Calculated properties

compound; system; theory; remark; Mo 5s character of the excess-electron orbital in the rearranged anion [%]; portion of the attached electron's MO in the rearranged anion not spanned by the occupied free-atom shells [%]; r.m.s. radius of the captured electron's orbital in the anion after structural rearrangement [angstrom]
gaseous Mo(dmae); name: (2-dimethylaminoethoxo)molybdenum; ωB97M-V//ωB97X-D3(BJ); a ground state's spin is unsure; 86; 9; 2.7